crystal, space group, case, functional, remark, result, lab value
KLaSn₂O₆, No. 123, -, r2SCAN, -, unit cell dimension a 4.055 Å; c lattice constant 8.167 Å; density ρ 6.325 g/cm3; average nearest-neighbour interatomic distance 2.186 Å; shortest O–neighbor distance in the first coordination shell 2.006 Å; largest O–ligand distance in the first coordination shell 2.077 Å, -
ZrTiCoIn, No. 99, -, PBEsol+SOC, -, computed energy band gap 0.00 eV, -
MgAl₂SnO₆, No. 164, under 4.5 GPa pressure, r2SCANh, -, computed minimum direct band gap 1.577 eV; median photon energy hν for optical transitions 12.26 eV, -
Sc₅Ge₃, No. 193, uniaxial [11̄00] strain of +2.4%, r2SCAN, -, density of states within about 0.4 eV of the Fermi energy 0.598 states/eV per atom; ΔE vs. the undeformed cell 6.658 meV/atom; stress along the uniaxial loading direction (positive for tension) 4.329 GPa, -
Ga₅PAs₄, No. 166, -, PET-OMAD-S (machine-learned potential), -, GH 27.44 GPa; polycrystalline Young's modulus (Hill) 73.77 GPa; single-crystal elastic constant C11 115.6 GPa; single-crystal elastic constant C12 53.23 GPa; single-crystal elastic constant C13 68.89 GPa; single-crystal elastic constant C33 95.93 GPa, -
RhCo₃Ag₂, No. 38, -, BEEF-vdW, doubtful: it includes the strain energy of another functional's geometry, ΔHf 0.36 eV/atom, -
post-perovskite magnesium metagermanate, No. 63, (001) in-plane biaxial strain of +0.5%, PET-OMAD-S (machine-learned potential), -, ΔE vs. the undeformed cell 0.581 meV/atom; direction-averaged in-plane stress σip (positive for tension) 2.003 GPa, -
cadmium hafnate (CdHfO₃), No. 148, under 6 GPa pressure, r2SCAN, -, unit cell dimension a 5.470 Å; c lattice constant 14.65 Å; density ρ 8.896 g/cm3; average nearest-neighbour interatomic distance 2.059 Å, -
YTi₂Ir₂, No. 139, -, HSE12, -, density of states within about 0.2 eV of the Fermi energy 0.677 states/eV per atom, -
Ta₂TiMoSi₄, No. 25, uniaxial [010] strain of +1%, HSE06, -, average volume per atom 15.2 Å3/atom, -
Sc₃Hf₂TaPt₆, No. 65, -, PBEsol, -, ΔHf -0.97 eV/atom, -
MgBeHg4Se6, P3m1, -, SevenNet-0 (machine-learned potential), -, GH 11.60 GPa; polycrystalline Young's modulus (Hill) 32.09 GPa; single-crystal elastic constant C11 59.44 GPa; single-crystal elastic constant C12 37.42 GPa; single-crystal elastic constant C13 35.00 GPa; single-crystal elastic constant C33 84.10 GPa, -
SiW2AlC2, P63/mmc, -, LAK, doubtful: it includes the strain energy of another functional's geometry, ΔHf 0.29 eV/atom, -
Ti₅Co₆Cu, No. 71, uniaxial [001] strain of +3%, HSE06, -, computed energy band gap 0.00 eV, -
MgZnNa₄Si₂Se₈, No. 38, under 2 GPa pressure, HSE06, -, computed minimum direct band gap 2.327 eV, -
Cd₄MgSe₅, No. 82, -, mBJ, -, mh* (harmonic average over directions) 0.472 m_0, -
CaLaMn₄As₄, No. 123, -, r2SCAN, -, average volume per atom 20.1 Å3/atom, -
Na₄GaCl₅, No. 12, -, r2SCAN, -, electron band mass 1.45 m_0, -
orthorhombic stannous sulfide, No. 62, -, r2SCAN, -, mh* (harmonic average over directions) 0.563 m_0, "hole mass 0.95 m_e (orthorhombic, density-of-states)"
potassium hexaboride (KB₆), No. 221, -, r2SCAN, -, density ρ 2.309 g/cm3; average nearest-neighbour interatomic distance 1.879 Å; unit cell dimension a 4.213 Å; average K-site bond length (24 nearest neighbors) 3.094 Å, "density 2.28 g/cm³ (cubic), a = 4.233 Å (cubic)"
Na₂BeGeP₂, No. 156, -, N12, -, average volume per atom 19.0 Å3/atom, -
Ti₂ZrMoS₈, No. 10, uniaxial [100] strain of -2.25%, rVV10, -, density of states within about 0.4 eV of the Fermi energy 0.420 states/eV per atom; spin polarisation in the vicinity of the Fermi level 4.52 %; largest single-site spin moment (m_max) 0.411 μ_B; ΔE vs. the undeformed cell 4.007 meV/atom; stress along the uniaxial loading direction (positive for tension) -2.829 GPa, -
ZrNbW4Cr2N4, I4mm, +1.2% uniaxial strain along [001], r2SCAN, -, unit cell dimension a 4.302 Å; c lattice constant 15.37 Å; density ρ 12.61 g/cm3; average nearest-neighbour interatomic distance 2.125 Å; shortest Cr–neighbor distance in the first coordination shell 1.954 Å; largest Cr–ligand distance in the first coordination shell 1.996 Å, -
Y₂Nb₃FeGe₄, No. 21, -, r2SCAN, -, magnetic moment per atom 0.28 μ_B/atom, -